[ωB97M-V//r2SCAN+rVV10] a-Si₃N₄ with 4.3 NH₂/nm² and 4.3 NH/nm², reaction [C6H4N3]* + Ru(tmm)(CO)3 → [C6H4N3]Ru(tmm)(CO)2* + CO (Ru(tmm)(CO)3 = tricarbonyl(trimethylenemethane)ruthenium) at a full inhibitor layer of benzotriazole (bound by benzotriazole + NH2* → C6H4N3* + NH3; 3.4 per nm²), less one molecule per cell,, 1.16 nm² cell (remark: not checked against measurements; its edge-sharing tetrahedra may be unusually reactive; one patch of a glass that a learned potential made; the slab has a lower form): energy change of reaction from isolated reactants to adsorbed products = 0.32 eV, reaction energy between isolated reactants and isolated products = 0.33 eV
[r2SCAN+rVV10//rev-vdW-DF2] elementary step *SiIOC(CH₃)(CHC(CH₃)(O)) → *acac + *SiI over IrSi(011) (Si-terminated, cell with b < a < c), acac: acetylacetonate (remark: not checked against measurements; an adsorbate has partly split): reaction energy relative to isolated adsorbed species, without coadsorbate interactions = 0.83 eV
[RPBE//rev-vdW-DF2] the reaction TaN* → Ta* + N* on N-terminated ε-TaN(10-11) (remark: this method puts whole depositions too far uphill): reaction energy relative to isolated adsorbed species, without coadsorbate interactions = 1.32 eV
[optB88-vdW//r2SCAN+rVV10] amorphous TiO2 with 4.1 OH per nm², reaction O-H* + Ru(EtCp)2 → O-Ru(EtCp)* + EtCpH (Ru(EtCp)2 = bis(ethylcyclopentadienyl)ruthenium) at a full inhibitor layer of bis(dimethylamino)dimethylsilane (bound by SiMe2(NMe2)2 + H* → SiC4H12N* + C2H7N; 2.0 per nm²), 1.46 nm² cell (remark: not checked against measurements; one patch of a glass that a learned potential made): energy change of reaction from isolated reactants to adsorbed products = 0.62 eV, reaction energy between isolated reactants and isolated products = 1.60 eV
[r2SCAN+rVV10//rev-vdW-DF2] H₂_ads → 2 H_ads on Rh(111) (preadsorbed Cp, 1.3 nm⁻²), 1.57 nm² cell (remark: not checked against measurements; it may split as it lands; the slab's lower magnetic state isn't used): reaction energy relative to isolated adsorbed species, without coadsorbate interactions = -0.69 eV
[r2SCAN+rVV10//rev-vdW-DF2] elementary step H₂* → 2 H* on the Si termination of tetragonal MoSi₂(112) at a precoverage of 9.7 H nm⁻², 1.24 nm² cell (remark: not checked against measurements; the surface itself rearranges): reaction energy relative to isolated adsorbed species, without coadsorbate interactions = -0.04 eV
[optB88-vdW//rev-vdW-DF2] surface reaction NH₃_ads → NH₂_ads + H_ads on Ru(0001) with 9.8 × 10¹⁴ cm⁻² of preadsorbed NH, 1.02 nm² cell (remark: not checked against measurements; the layer rearranges into a higher form than its reference, and a lower one may exist): reaction energy relative to isolated adsorbed species, without coadsorbate interactions = 0.46 eV
[optB88-vdW//rev-vdW-DF2] BHF₂(ads) → BF₂(ads) + H(ads) on the Mo(110) surface (remark: not checked against measurements): reaction energy relative to isolated adsorbed species, without coadsorbate interactions = 0.01 eV
[ωB97M-V//r2SCAN+rVV10] aminated (001) surface of monoclinic HfO₂, with 3.8 bridging NH₂ and 3.8 bridging OH per nm², etch step *Hf + *OH + HCl(g) + H2O(g) → *Hf-Cl + H2O(g) + H2O(g) (HCl turning OH into H2O, with H2O as the proton's relay), 1.06 nm² cell (remark: not checked against measurements; other bonds change too; the surface is metastable, as it has a lower form): ΔE (separated reactants → separated products) = 0.82 eV, ΔE from separated reactants to adsorbed products, prior to desorption = -1.91 eV, energy required to desorb both product molecules into the gas phase = 2.74 eV
[RPBE//rev-vdW-DF2] the reaction CCHO* → HCO* + C* on Ir(111) (remark: not checked against measurements): reaction energy relative to isolated adsorbed species, without coadsorbate interactions = 0.20 eV
[RPBE//r2SCAN+rVV10] Si(100)-(2×1), with one Cl on each dimer atom, etch step (*Ge)SiCl3 → *GeCl + SiCl2(g) (SiCl2 leaving; once the site has reacted with 2 Cl2; Ge in place of three of the site's Si neighbours), 1.18 nm² cell (remark: r2SCAN+rVV10 missed its lab check on desorption; includes the strain of a crowded layer): ΔE_rxn including desorption of the products = -0.32 eV
[optB88-vdW//rev-vdW-DF2] SiFCH₃(ads) → SiCH₃(ads) + F(ads) on Si-terminated Mo₃Si(110) (remark: not checked against measurements): reaction energy relative to isolated adsorbed species, without coadsorbate interactions = -0.01 eV
[rev-vdW-DF2] surface reaction AlH₃* + CuCl* ⟶ AlH₃Cl* + Cu* on the Al-terminated (001) slab of θ-phase CuAl₂ (remark: this method puts whole depositions too far uphill; the surface itself rearranges): reaction energy relative to isolated adsorbed species, without coadsorbate interactions = -0.10 eV
[optB88-vdW//rev-vdW-DF2] elementary step Ni(CH₂CHCH)* + * → Ni* + CH₂CHCH* on Ni(111) (remark: this method puts whole depositions too far uphill): reaction energy relative to isolated adsorbed species, without coadsorbate interactions = 0.16 eV
[r2SCAN+rVV10//rev-vdW-DF2] reaction Ru(cyclo[CCHCHCHCH])(Cp)* → Ru(Cp)* + cyclo[CCHCHCHCH]* on Ru/Si-terminated CsCl-type RuSi(110) (remark: this method puts whole depositions too far uphill): reaction energy relative to isolated adsorbed species, without coadsorbate interactions = 0.37 eV
[PBE0-D3(BJ) on r2SCAN+rVV10 geometries] hydrogenated amorphous silicon carbide (SiC:H) with 42% H (modelled as Si40C44H60), reaction Si-CH3 + H2O → Si-OH + CH4 of one molecule with one Si-CH3 bond, mean over 3 typical bonds (remark: the same calculation in r2SCAN+rVV10 missed its lab check on reaction energies; the glass is a bond-switching model): E_products − E_reactants (free molecule and empty glass as reactants, byproduct removed to the gas phase) = -1.14 eV